formula, space group, system, method, remark, density of states within about 0.2 eV of the Fermi level [states/eV per atom]
LaPdGa, P-62m, -, r2SCAN+rVV10+SOC, -, 0.631
Y3RhIn2Al3, P-62m, "(10-10) surface, 18.5 Å film", r2SCAN+SOC, doubtful, 0.589